{"formula": "La1 Pd9 Sr2", "sg": "P6₃/mmc, #194", "xc": "r²SCAN", "La NQCC (absolute value) [MHz]": 64.2, "highest ν_NQR(La) [MHz]": 13.8}
{"formula": "Na2Mg2WO6", "sg": "C2/m", "xc": "r²SCAN", "Mg NQCC (absolute value) [MHz]": 4.37, "highest ν_NQR(Mg) [MHz]": 1.30, "principal EFG component Vzz at the W site [×10²¹ V/m²]": 14.1, "η of the EFG at W": 0.11}